Computed values

1. the gas-phase protolysis Al(CH3)2F + HF → Al(CH3)F2 + CH4: ωB97X-D3(BJ) distance between the newly bonded Al and F atoms in the first product 1.65 Å, Mayer bond order of the new Al-F bond in the first product 1.10, Hirshfeld atomic charge of aluminum in product 1 0.73 e, distance between the newly bonded H and C atoms in the second product 1.10 Å, H-C Mayer BO (bond formed, product 2) 1.00
2. gas-phase ligand exchange AlF3 + Al(N(CH3)2)3 → Al(N(CH3)2)F2 + Al(N(CH3)2)2F: ωB97X-D3(BJ) length of the reacting Al–F bond in the first reactant 1.64 Å, MBO(Al–F) for the reacting bond in the first reactant 1.15, Hirshfeld charge of Al in the first reactant 0.86 e, bond distance d(Al–N) (reactant 2, reacting bond) 1.78 Å, Al-N Mayer BO (reacting bond, reactant 2) 1.11, Al Hirshfeld charge (reactant 2) 0.58 e